According to ωB97X-D3(BJ), a ligand-exchange intermediate for ScBr3(g) + Ga(CH3)3(g) → Sc(CH3)Br2(g) + Ga(CH3)2Br(g) (singlet state, after bond formation but before bond cleavage) has a separation of the gallium and bromine atoms between which the reaction forms a bond of 2.59 Å and a MBO of the Ga–Br bond that forms in the reaction of 0.33.